First-principles data

TASK run on near-interface N vacancy in Al2O3/GaN(0001), 6.1 Å inside GaN from its N-polar (000-1) interface with Al2O3 (interface 2), bonded to 4 Ga (remark: one site in one model; the same calculation in HSE06 missed its lab check) finished: (+1/0) charge transition level above the VBM of GaN = 2.62 eV, (0/-1) charge transition level above the VBM of GaN = 2.69 eV
HSE06 run on V_N near the interface of coherently strained Al0.25Ga0.75N on GaN(0001), GaN side of interface 1, the Ga-face (0001) of GaN facing Al0.25Ga0.75N, 4.2 Å in, 4 Ga neighbours (remark: one site in one model; a metastable level; this method missed its lab check) finished: (+3/+2) charge transition level above the VBM of GaN = 0.52 eV, trap depth below the GaN conduction band edge, +3/+2 transition = 2.69 eV, (+3/+2) charge transition level above the VBM of Al0.25Ga0.75N = 0.77 eV, trap depth below the Al0.25Ga0.75N conduction band edge, +3/+2 transition = 2.94 eV, (+2/+1) charge transition level above the VBM of GaN = 0.42 eV, trap depth below the GaN conduction band edge, +2/+1 transition = 2.79 eV
HISS run on O vacancy near the interface of a SiO2 layer on the polar faces of GaN, 4.1 Å deep in a-SiO2 on N-face GaN (000-1), interface 2, 2 Si neighbours (remark: one site in one model; the same calculation in HSE06 missed its lab check) finished: (+2/0) charge transition level above the VBM of GaN = 1.39 eV